| Formula | Case | Theory | Remark | Result |
|---|---|---|---|---|
| hydroxylated (-111) surface of monoclinic HfO2 with 2.3 terminal OH/nm² and 2.3 bridging OH/nm² | band of the symmetric Mo-F stretch of F bonded to Mo (one mode per cell) at the reacting site after the step O-MoF5* + H2O → O-MoF4(OH)* + HF (earlier: MoF6 binds at O-H and loses F as HF), cell covering 1.3 square nanometres | r2SCAN+rVV10 | not checked against measurements; other bonds also changed, which the equation doesn't show; the product may have lower forms | integrated IR absorption intensity per cell, polarised along the surface normal 81 km/mol |
| α-cristobalite SiO2(101) with 4.9 single silanols per nm² | band of the antisymmetric Hf-Cl stretch of Cl bonded to Hf (one mode per cell) at the reacting site after the step Y-O-H* + HfCl4 → Y-O-HfCl3* + HCl (earlier: YCp3 binds at O-H and loses Cp as CpH, then H2O replaces the grafted group's Cp with OH, releasing CpH (twice)), 1.6 nm² cell | rev-vdW-DF2 | not checked against measurements; one OH had gained or lost an atom beforehand, which the equation doesn't show; the product may have lower forms; less sure, as it couples to atoms that were held | integrated IR absorption intensity per cell, polarised along the surface normal 8.8 km/mol |
| Ir(111) surface with a (2×2) overlayer of O in fcc hollows at 0.25 ML coverage | band of the antisymmetric C-H stretch of CH3 bonded to Pt (6 modes per cell) at the reacting site after the step Pt(MeCp)Me3 → C9H15Pt* + H* (Pt(MeCp)Me3 dissociates at a C-H bond of the ring's methyl), cell covering 1.0 square nanometres | r2SCAN+rVV10 | not checked against measurements; the product may have lower forms | integrated IR absorption intensity per cell, polarised along the surface normal 41 km/mol |
| clean Mo(110) | band of the rock of CH3 bonded to N (the 2nd highest in wavenumber of 4 such; one mode per cell) at the reacting site before the step NMe2* → MeN=CH2* + H* (earlier: NMe2 is adsorbed alone), cell covering 1.1 square nanometres | rev-vdW-DF2 | not checked against measurements | integrated IR absorption intensity per cell, polarised along the surface normal 0.0 km/mol |
| amorphous InGaZnO4 surface with 6.9 OH groups per nm² | band of the O-H stretch of OH bonded to Ga (one mode per cell) at the reacting site after the step O-H* + SiMe3(NMe2) → O-SiMe3* + HNMe2, cell covering 1.2 square nanometres | DFT-PBEsol | not checked against measurements; one small patch, and a learned potential made the glass; the product may have lower forms | integrated IR absorption intensity per cell, polarised along the surface normal 3.6 km/mol |
| Si(100)-(2×1), with one NH2 and one H on each dimer, and every NH2 on the same side of the row | band of the antisymmetric N-H stretch of NH2 bonded to Si (4 modes per cell) at the reacting site before the step N-H* + MoO2Cl2 → N-MoO2Cl* + HCl, 1.2 nm² cell | rev-vdW-DF2 | not checked against measurements | integrated IR absorption intensity per cell, polarised along the surface normal 3.5 km/mol |
| OH/H-terminated Ge(100)-(2×1) (one of each per dimer, all OH on the same side of the dimer row) | band of the torsion of OH bonded to Ge (one mode per cell) at the reacting site after the step O-H* + HfCl4 → O-HfCl3* + HCl, cell covering 1.3 square nanometres | DFT-PBEsol | not checked against measurements; the product may have lower forms | integrated IR absorption intensity per cell, polarised along the surface normal 0.3 km/mol |
| bare Rh(111) | band of the antisymmetric deformation of CH3 bonded to three Rh (2 modes per cell) at the reacting site after the step InMe3 → InMe2* + Me*, 1.0 nm² cell | DFT-PBEsol | not checked against measurements; the product may have lower forms | integrated IR absorption intensity per cell, polarised along the surface normal 0.1 km/mol |
| β-Si3N4(10-10) with NH2 and NH coverages of 4.5 and 4.5 nm⁻² | band of the N-H stretch of NH bonded to two Si (2 modes per cell) at the reacting site after the step N-H* + HfCl4 → N-HfCl3* + HCl, cell covering 1.3 square nanometres | rev-vdW-DF2 | not checked against measurements; the product may have lower forms | integrated IR absorption intensity per cell, polarised along the surface normal 6.2 km/mol |
| Ru(0001), with a quarter layer of O in hcp hollows (2×2) | band of the symmetric C-H stretch of CH3 bonded to C (one mode per cell) at the reacting site after the step Pt(MeCp)Me3 → Pt(MeCp)Me2* + Me*, 1.0 nm² cell | DFT-PBEsol | not checked against measurements; the product may have lower forms | integrated IR absorption intensity per cell, polarised along the surface normal 6.5 km/mol |
| hydrogen-covered (100) face of Si0.5Ge0.5 (2×1 phase, one H bound to each dimer atom) | band of the antisymmetric deformation of CH3 bonded to N (the lower in wavenumber of 2 such; 2 modes per cell) at the reacting site after the step Si-H* + Hf(NEtMe)4 → Si-Hf(NEtMe)3* + HNEtMe, cell covering 1.2 square nanometres | r2SCAN+rVV10 | not checked against measurements; one random arrangement of the alloy; the product may have lower forms | integrated IR absorption intensity per cell, polarised along the surface normal 2.6 km/mol |
| hydroxyl-terminated α-Al2O3(0001) (15.3 μ-OH/nm²) | band of the rock of CH3 bonded to N (mixed with the antisymmetric deformation of CH3 bonded to N; the highest in wavenumber of 3 such; one mode per cell) at the reacting site before the step O-H* + O-SiMe2(NMe2)* → (O)2SiMe2* + HNMe2 (earlier: SiMe2(NMe2)2 binds at O-H and loses NMe2 as HNMe2), cell covering 1.4 square nanometres | DFT-PBEsol | not checked against measurements; rough, from few k-points | I_IR per cell (in-plane, x + y) 47 km/mol |